DFT results

Crystal; Case; Functional; Remark; Result
SiI3 on Ni-terminated δ-Ni2Si(100) (b < a < c setting) with 13.4 Si nm⁻² preadsorbed; slab cell with a surface area of 1.05 nm²; rev-vdW-DF2; "this method missed its lab check on clean surfaces; the surface itself rearranges; an adsorbed state may be short-lived"; change in adsorption energy from the clean surface (positive if weaker) 1.27 eV
breakdown of MoO(OH)I2 already adsorbed on molybdenum (111) into MoOI2* and OH*; -; harmonic transition-state theory on optB88-vdW//rev-vdW-DF2; "the same calculation in rev-vdW-DF2 missed its lab check on barriers; a bond is so stretched that an adsorbate may be little more than its pieces"; log10 of the backward rate constant in s⁻¹ (300 °C, per site at unit coverages) 11.3